DFT results

According to r2SCAN ΔSCF on r2SCAN+rVV10 geometries, a surface Hf atom (bonded to 6 O, and to F of the adsorbate; 1.2 Å below the adsorbate-free surface's top heavy atom) beside reacted XeF2 (split into Xe (on Hf) and 2 × F (on Hf)) on bare monoclinic HfO2(001) (coverage 0.95 per nm²) (remark: its lab check passed, but had no case like this; the surface is metastable, as it has a lower form; its calibration, in a metal, may not carry over; other products may be lower; less sure for a transition metal in a compound) has a Hf 4f7/2 BE (vs. E_vac of the adsorbate-free surface, one-point calibration to experiment) of 22.10 eV.